Formula & Symmetry & System & Theory & Remark & Result \\
\hline
r-boron nitride & - & -2% uniaxial strain parallel to [11-20] & LDA & - & strain energy E$_s$ 9.627 meV atom⁻¹; stress along the uniaxial loading direction (positive for tension) -18.35 GPa \\
CoAuBi$_3$ & P2$_1$/m, no. 11 & ε$_{biax}$ = +2% in the (001) plane & PET-OMat-S (machine-learned potential) & - & strain energy E$_s$ 4.361 meV atom⁻¹; average in-plane stress (σ$_{xx}$ + σ$_{yy}$)/2 (tensile > 0) 1.339 GPa \\
alpha-cristobalite silica & P4$_1$2$_1$2, no. 92 & ε$_{biax}$ = -1% in the (100) plane & PET-OMat-S (machine-learned potential) & - & strain energy E$_s$ 0.422 meV atom⁻¹; average in-plane stress (σ$_{xx}$ + σ$_{yy}$)/2 (tensile > 0) -0.471 GPa \\
chalcopyrite silver indium selenide & I-42d, no. 122 & -1.5% uniaxial strain parallel to [110] & r²SCAN & - & strain energy E$_s$ 0.789 meV atom⁻¹; stress along the uniaxial loading direction (positive for tension) -0.598 GPa \\
B$_2$PAs & Pmc2$_1$, no. 26 & ε$_{biax}$ = +2.4% in the (001) plane & GFN1-xTB (tight binding) & - & strain energy E$_s$ 17.71 meV atom⁻¹; average in-plane stress (σ$_{xx}$ + σ$_{yy}$)/2 (tensile > 0) 8.967 GPa \\
Sr$_3$Ca$_3$Pt$_3$Ag$_2$Au & C2, no. 5 & ε$_{biax}$ = -1.2% in the (100) plane & PET-OMat-S (machine-learned potential) & - & strain energy E$_s$ 2.216 meV atom⁻¹; average in-plane stress (σ$_{xx}$ + σ$_{yy}$)/2 (tensile > 0) -1.123 GPa \\
CuBS$_2$ & I-42d, no. 122 & +1% uniaxial strain parallel to [110] & r²SCAN & - & strain energy E$_s$ 0.792 meV atom⁻¹; stress along the uniaxial loading direction (positive for tension) 1.794 GPa \\
TeSe$_2$ & R-3m, no. 166 & ε$_{biax}$ = +2% in the (0001) plane & vdW-DF-C09 & - & strain energy E$_s$ 5.423 meV atom⁻¹; average in-plane stress (σ$_{xx}$ + σ$_{yy}$)/2 (tensile > 0) 1.478 GPa \\
Si$_3$C & P-4m2, no. 115 & ε$_{biax}$ = +1.6% in the (001) plane & Tersoff (force field) & doubtful: it relaxed to a cell whose proportions differ from the given one's by over 8% & strain energy E$_s$ 3.687 meV atom⁻¹; average in-plane stress (σ$_{xx}$ + σ$_{yy}$)/2 (tensile > 0) 2.565 GPa \\
CdI2-type nickel dioxide & - & +0.8% uniaxial strain parallel to [1-100] & LDA & doubtful: it relaxed to a cell whose proportions differ from the given one's by over 8% & strain energy E$_s$ 0.602 meV atom⁻¹; stress along the uniaxial loading direction (positive for tension) 2.686 GPa \\
B$_2$NP & Pmn2$_1$, no. 31 & -2.25% uniaxial strain parallel to [010] & PBEsol+D3 & - & strain energy E$_s$ 7.886 meV atom⁻¹; stress along the uniaxial loading direction (positive for tension) -13.20 GPa \\
WMoPt$_4$ & P4/mmm, no. 123 & +1.6% uniaxial strain parallel to [001] & PBEsol & doubtful & strain energy E$_s$ 3.784 meV atom⁻¹ \\
BaNiPF & P4/nmm, no. 129 & ε$_{biax}$ = +0.8% in the (001) plane & PET-MAD-S 1.6 (machine-learned potential) & - & strain energy E$_s$ 0.776 meV atom⁻¹; average in-plane stress (σ$_{xx}$ + σ$_{yy}$)/2 (tensile > 0) 0.822 GPa \\
Ca$_2$SSe & P4/mmm, no. 123 & ε$_{biax}$ = -0.75% in the (001) plane & r²SCAN & - & strain energy E$_s$ 1.371 meV atom⁻¹; average in-plane stress (σ$_{xx}$ + σ$_{yy}$)/2 (tensile > 0) -1.102 GPa \\
BaCF & C2/m, no. 12 & ε$_{biax}$ = -1.2% in the (001) plane & PET-MAD-S 1.6 (machine-learned potential) & - & strain energy E$_s$ 1.710 meV atom⁻¹; average in-plane stress (σ$_{xx}$ + σ$_{yy}$)/2 (tensile > 0) -1.001 GPa \\
ScGa$_2$AlN$_4$ & P-42m, no. 111 & under biaxial strain of -2.4% in the (100) plane, other dimensions fixed & PBEsol & - & strain energy E$_s$ 17.97 meV atom⁻¹; average in-plane stress (σ$_{xx}$ + σ$_{yy}$)/2 (tensile > 0) -10.09 GPa \\
Sn$_3$GeO$_8$ & P-4m2, no. 115 & ε$_{biax}$ = -2% in the (110) plane & r²SCAN+D3(BJ)-ATM & - & strain energy E$_s$ 6.833 meV atom⁻¹; average in-plane stress (σ$_{xx}$ + σ$_{yy}$)/2 (tensile > 0) -4.328 GPa \\
rutile hafnium oxide & - & ε$_{biax}$ = +1% in the (001) plane & r²SCAN & - & strain energy E$_s$ 2.849 meV atom⁻¹; average in-plane stress (σ$_{xx}$ + σ$_{yy}$)/2 (tensile > 0) 3.910 GPa \\
InAl2PAs2 & I-4m2 & -3% uniaxial strain along [110] & LDA & - & strain energy E$_s$ 4.427 meV atom⁻¹; stress along the uniaxial loading direction (positive for tension) -1.936 GPa \\
Sn$_2$PtS$_3$Se$_3$ & Cm, no. 8 & ε$_{biax}$ = -1% in the (001) plane & r²SCAN+rVV10 & - & strain energy E$_s$ 2.374 meV atom⁻¹; average in-plane stress (σ$_{xx}$ + σ$_{yy}$)/2 (tensile > 0) -1.657 GPa \\
wurtzite beryllium sulfide & P6$_3$mc, no. 186 & under biaxial strain of +2% in the (0001) plane, other dimensions fixed & AM05 & - & strain energy E$_s$ 8.095 meV atom⁻¹; average in-plane stress (σ$_{xx}$ + σ$_{yy}$)/2 (tensile > 0) 4.412 GPa \\
zincblende magnesium selenide & - & ε$_{biax}$ = -1.2% in the (111) plane & PBEsol & - & strain energy E$_s$ 2.033 meV atom⁻¹; average in-plane stress (σ$_{xx}$ + σ$_{yy}$)/2 (tensile > 0) -1.020 GPa \\
SrLaAg$_2$Ga$_2$ & P-3m1, no. 164 & +1.2% uniaxial strain parallel to [11-20] & PET-OMAD-S (machine-learned potential) & - & strain energy E$_s$ 0.816 meV atom⁻¹; stress along the uniaxial loading direction (positive for tension) 0.870 GPa \\
In$_7$P$_2$As$_2$Sb$_3$ & R3m, no. 160 & +1.2% uniaxial strain parallel to [0001] & r²SCAN & - & strain energy E$_s$ 1.189 meV atom⁻¹; stress along the uniaxial loading direction (positive for tension) 1.043 GPa \\
AsTe$_2$ & C2/m, no. 12 & under +4.5% shear between [001] and [010] & HISS & doubtful: this method may have relaxed the cell to another structure than the given one & strain energy E$_s$ -9.140 meV atom⁻¹; shear stress σ$_s$ 0.022 GPa \\
HfPtSSe$_3$ & P3m1, no. 156 & ε$_{biax}$ = +4.5% in the (0001) plane & r²SCAN+D3(BJ) & - & strain energy E$_s$ 45.76 meV atom⁻¹; average in-plane stress (σ$_{xx}$ + σ$_{yy}$)/2 (tensile > 0) 6.799 GPa \\
MgCd2HgSe4 & I-42m & +2.4% biaxial strain in the (001) plane & LDA & - & strain energy E$_s$ 3.884 meV atom⁻¹; average in-plane stress (σ$_{xx}$ + σ$_{yy}$)/2 (tensile > 0) 0.974 GPa \\
SiSn & Pmma, no. 51 & under biaxial strain of +3.6% in the (001) plane, other dimensions fixed & r²SCAN & - & strain energy E$_s$ 28.69 meV atom⁻¹; average in-plane stress (σ$_{xx}$ + σ$_{yy}$)/2 (tensile > 0) 4.382 GPa \\
B$_3$As$_2$Sb & Imm2, no. 44 & ε$_{biax}$ = +2.4% in the (010) plane & PBEsol & - & strain energy E$_s$ 16.14 meV atom⁻¹; average in-plane stress (σ$_{xx}$ + σ$_{yy}$)/2 (tensile > 0) 6.956 GPa \\
mercury(II) cyanamide (HgCN$_2$) & P2$_1$/c, no. 14 & +1.2% uniaxial strain parallel to [001] & r²SCAN+rVV10 & - & strain energy E$_s$ 0.149 meV atom⁻¹; stress along the uniaxial loading direction (positive for tension) 0.273 GPa \\
Mg$_2$Pb$_3$ & R-3m, no. 166 & under +3.6% shear between [0001] and [11-20] & HSE06 & - & strain energy E$_s$ -3.268 meV atom⁻¹; shear stress σ$_s$ -0.596 GPa \\
CuAgB$_2$S$_2$Se$_2$ & C2, no. 5 & ε$_{biax}$ = +0.8% in the (010) plane & r²SCAN & - & strain energy E$_s$ 0.709 meV atom⁻¹; average in-plane stress (σ$_{xx}$ + σ$_{yy}$)/2 (tensile > 0) 0.853 GPa \\